Calculated properties

[RPBE on rescaled r2SCAN geometries] Mo3Si (space group Pm-3n), interstitial B, most stable site, B taken from α-rhombohedral B (remark: not checked against measurements): solution energy (without zero-point energy) = 3.15 eV